First-principles data

SrMgBe2F8 in C2/m by r2SCAN -> mean Bader atomic volume of strontium 17.4 Å^3, mean Bader atomic volume of magnesium 4.5 Å^3, mean Bader atomic volume of beryllium 1.3 Å^3, mean Bader atomic volume of fluorine 15.3 Å^3
HfNiIr2 in P4/mmm by r2SCAN -> formation enthalpy -0.72 eV atom⁻¹
Pt2SrSb2 in P2_1/m, no. 11 by HSE06 -> calculated Eg 0.00 eV [measured: Pt2SrSb2 (phase not stated): band gap 0 eV (a metal, no gap)]
Cs3TlCo2Br8 in P-3m1 by HSE06 -> calculated Eg 3.77 eV
SnPdRu2Sc4 in R-3m, no. 166 by r2SCAN -> ρλ figure of merit along the worst transport axis 16.8 ×10⁻¹⁶ Ω m²
SnV6P in Pm-3, no. 200 by r2SCAN -> reflectance at 450 nm 56 %, reflectance at 550 nm 58 %, reflectance at 633 nm 63 %, reflectance at 650 nm 63 %
Bi4PtPd3 in Cm, no. 8 by r2SCAN -> Bader partial charge averaged over Pd sites -0.40 e, Bader partial charge averaged over Pt sites -0.75 e, Bader partial charge averaged over Bi sites 0.49 e
UAg2Na2S4 in C2/m, no. 12 by r2SCAN -> opposite-spin valence band edge below the VBM 1.02 eV, spin splitting between the conduction band edges 0.61 eV
Rb3GePSe7 in P-1, no. 2 by r2SCAN+rVV10 -> Bader partial charge averaged over Rb sites 0.82 e, Bader partial charge averaged over Ge sites 1.00 e, Bader partial charge averaged over P sites 0.55 e, Bader partial charge averaged over Se sites -0.57 e
AlGa12Mg3 in P4/mmm, no. 123 by r2SCAN -> zz component of the Al electric-field-gradient tensor in its principal axis system -0.01 ×10²¹ V/m²
NaC4N3 (NaTCM) in P-1, no. 2 by r2SCAN shifted to the HSE06 gap -> refractive index for 589 nm light polarised at an angle of 22° to the a-axis 1.41, index of refraction at 589 nm for light polarized 41° from the c-axis 1.82, 589 nm refractive index along an indicatrix axis inclined at 25° to b 1.86
Zn3Mn4Y2C3 in C2/c, no. 15 by r2SCAN -> formation enthalpy -0.28 eV atom⁻¹
Sr2ScO3Cl in P4/nmm by r2SCAN + SOC -> spin splitting of the valence band 0.00 meV, linear-in-k valence-band spin-splitting parameter 0.00 eV Å, CB spin splitting 0.00 meV, spin-splitting parameter α of the conduction band 0.00 eV Å
Sr2YPtO6 in Fm-3m by HSE06 -> calculated single-spin-channel band gap 4.50 eV
U3NpOs2 in Cm by r2SCAN -> occupation n_6d per U atom 2.7, mean energy of the filled uranium 6d states measured from the Fermi level -2.96 eV, occupation n_5f per U atom 3.1, mean energy of the filled uranium 5f states measured from the Fermi level -1.20 eV, occupation n_6d per Np atom 2.5, mean energy of the filled neptunium 6d states measured from the Fermi level -2.98 eV
Rh2AgSn2 in P4/mbm by r2SCAN -> interband ε2 at 0.5 eV 34, interband ε2 at 0.75 eV 22, interband ε2 at 1 eV 20, interband ε2 at 1.25 eV 13, interband ε2 at 1.5 eV 18, interband ε2 at 2 eV 16
MgSr3Br8 in C222, no. 21 by r2SCAN+rVV10 -> formation enthalpy -2.16 eV atom⁻¹
Sn2Pd3Te2 in P2_1/c, no. 14 by r2SCAN -> 4d-projected local density of states at the Fermi level per eV per palladium atom 0.24, 5s-projected local density of states at the Fermi level per eV per tin atom 0.094, 5p-projected local density of states at the Fermi level per eV per tin atom 0.28, 5s-projected local density of states at the Fermi level per eV per tellurium atom 0.047, 5p-projected local density of states at the Fermi level per eV per tellurium atom 0.41
C13H10N2O3 in P-1, no. 2 by HSE06 -> calculated Eg 2.66 eV
C12H22N6O10 in P-1, no. 2 by r2SCAN+rVV10 -> effective mass of electrons along the crystallographic b axis 9.1 mₑ, conduction-band effective mass at 8° from the c axis 39 mₑ
CeTlNa2Se4 in P2/m, no. 10 by r2SCAN+rVV10 -> magnetization M 0.09 Bohr magnetons per atom
NpK2RbCl6 in P2_1/c, no. 14 by r2SCAN+U -> occupied Np 5f band centre relative to the VBM -0.26 eV, occupation n_3p per Cl atom 5.6, occupied Cl 3p band centre relative to the VBM -3.10 eV
K4OSe in P2_1/c, no. 14 by r2SCAN+rVV10 shifted to the HSE06 gap -> calculated excess of the optical onset over the energy gap 0.23 eV, direct absorption onset at α = 10 μm⁻¹ 3.78 eV, direct contribution to the absorption coefficient at 589 nm 0.00 per μm, ideal PCE at 0.5 μm absorber thickness (direct transitions only) 9.0 %
CuCsS in Cmcm, no. 63 by r2SCAN+rVV10 -> atomic volume 32.6 A^3/atom
K2Ag2ZrS4 in C222 by r2SCAN + SOC -> spin splitting of the valence band 11 meV, CB spin splitting 0.00 meV
AlNiF5 in Immm, no. 71 by r2SCAN+U shifted to the HSE06 gap -> refractive index for 589 nm light polarised parallel to the a-axis 1.46, real part of the refractive index for E ∥ b at 589 nm 1.43, refractive index at 589 nm for light polarized along c 1.44
Bi2Sn2Y5 in Cmce, no. 64 by r2SCAN+rVV10 (remark: metallic, and in good metals electrons carry most of the heat) -> ratio of bulk to shear moduli (K/G) 1.89, compressional wave velocity 3.89 km s⁻¹, transverse speed of sound 2.17 km s⁻¹, mean acoustic wave velocity 2.41 km s⁻¹, Debye temperature 234 K, minimal lattice thermal conductivity (k_min) 0.49 W m⁻¹ K⁻¹
TaCr2 in Fd-3m by r2SCAN -> mean Bader atomic volume of tantalum 15.3 Å^3, mean Bader atomic volume of chromium 12.8 Å^3
Sn2Au4MgCa in R-3m, no. 166 by r2SCAN -> Re(ε) at 633 nm -13, Im(ε) at 633 nm 20
BiPd6Ca2Sb in C2/m, no. 12 by r2SCAN -> absorption cross section per particle volume (C_abs/V) for a small sphere immersed in water, 400 to 700 nm 21 μm²/μm³, absorption cross section per particle volume (C_abs/V) for a small sphere immersed in water, 700 to 1350 nm 5.2 μm²/μm³
Mg3(AsO4)2 (trimagnesium diarsenate) in P2_1/c, no. 14 by r2SCAN -> compression modulus 72 GPa
Tl5Te3 in I4/mcm, no. 140 by r2SCAN+rVV10 -> interband ε2 at 3 eV 23, interband ε2 at 5 eV 6.4